Simulation summary

We ran r2SCAN+rVV10 on P-3m1 TiSe2(0001) on Fm-3m PbSe(100) and found that its shortest distance across is 3.42 Å and its interface dipole is 0.881 eV.

When hexagonal Re (0001)/tetragonal Ca₄Bi₂O (001) is calculated with r2SCAN+rVV10 (remark: this method failed a lab check: work of separation), the work of separation is 1.69 J/m².